Crystal; Symmetry; System; Theory; Remark; Result
luzonite-type Ga₀.₇₅Al₀.₂₅As; -; silver substituting for gallium, ordered alloy, elemental reference states for all atomic chemical potentials; r2SCAN with HSE06 band edges; not checked against measurements; "formation energy (EF = Eg/2) 2.27 eV; most stable charge state with the Fermi level at midgap -2 e"
cubic Sc2O3; Ia-3; interstitial Pt, with the pure elements as reservoirs; HSE06 hybrid DFT; "a lower state may be missing; a hybrid suits this metal reservoir poorly; not checked against measurements"; "formation energy (EF = Eg/2) 5.45 eV; most stable charge state with the Fermi level at midgap 0.00 e; formation energy in the +4 charge state with the Fermi level at the valence band maximum -3.66 eV; formation energy in the +2 charge state with the Fermi level at the valence band maximum 0.00 eV; formation energy in the 0 charge state with the Fermi level at the valence band maximum 5.45 eV"